Formula & Case & Functional & Remark & BDE(0 K) [eV] \\
\hline
gas-phase dissociation CuCl(PMe3) → Cu(PMe3) + Cl & - & CCSD(T)//ωB97X-D3(BJ) & not checked against measurements & 5.25 \\
gas-phase dissociation FeCpMe(CO)2 → FeCpMe(CO) + CO & - & PBE0-D3(BJ)//ωB97X-D3(BJ) & not checked against measurements & 1.30 \\
TiCl$_4$·OC4H8 → TiCl$_4$ + OC4H8 (gas phase) & thf: tetrahydrofuran & PBE0-D3(BJ)//ωB97X-D3(BJ) & not checked against measurements & 0.56 \\
the gas-phase dissociation TiCl3(hmds) → TiCl3 + hmds & hmds: bis(trimethylsilyl)amido & ωB97M-V//ωB97X-D3(BJ) & not checked against measurements & 3.57 \\
gas-phase dissociation MgCp2(OH2) → MgCp2 + H2O & - & ωB97M-V//ωB97X-D3(BJ) & not checked against measurements & 0.25 \\
the gas-phase dissociation SbCl3(PMe3) → SbCl2(PMe3) + Cl & - & B2GP-PLYP-D3(BJ)//ωB97X-D3(BJ) & not checked against measurements & 3.32 \\
gas-phase CuF(CF3COCHCOCF3) → CuF + CF3COCHCOCF3 & hfac: hexafluoroacetylacetonato & B2GP-PLYP-D3(BJ)//ωB97X-D3(BJ) & not checked against measurements & 2.91 \\
gas-phase dissociation YCp2H → YCp2 + H & - & r2SCAN-D4//ωB97X-D3(BJ) & not checked against measurements & 3.08 \\
Ni(CO)$_3$(PH$_3$)(g) dissociating to Ni(CO)$_2$(PH$_3$)(g) and CO(g) & - & CCSD(T)//ωB97X-D3(BJ) & not checked against measurements; some of this molecule's thresholds have a large triples correction & 1.36 \\
gas-phase dissociation VH(vinyl)3 → V(vinyl)3 + H & - & B2GP-PLYP-D3(BJ)//ωB97X-D3(BJ) & not checked against measurements & 2.08 \\
gas-phase dissociation SnCl3(hfac) → SnCl2(hfac) + Cl & hfac: hexafluoroacetylacetonato & B2GP-PLYP-D3(BJ)//ωB97X-D3(BJ) & not checked against measurements & 3.36 \\
gas-phase dissociation HfCl2(OMe)2 → HfCl2(OMe) + OCH3 & - & CCSD(T)//ωB97X-D3(BJ) & not checked against measurements & 5.34 \\
gas-phase dissociation ScH(tBu)2 → ScH(tBu) + tBu & - & r2SCAN-D4//ωB97X-D3(BJ) & not checked against measurements & 2.43 \\
gas-phase dissociation MoCp(NO) → MoCp + NO & - & CCSD(T)//ωB97X-D3(BJ) & not checked against measurements; a large triples correction; a ground state's spin is unsure & 3.57 \\
gas-phase dissociation Ni(CO)2(NCMe) → Ni(CO)(NCMe) + CO & NCMe: acetonitrile & CCSD(T)//ωB97X-D3(BJ) & not checked against measurements; some of this molecule's thresholds have a large triples correction & 1.19 \\
gas-phase dissociation In(MeCp)Me → InMe + MeCp & - & CCSD(T)//ωB97X-D3(BJ) & not checked against measurements & 1.13 \\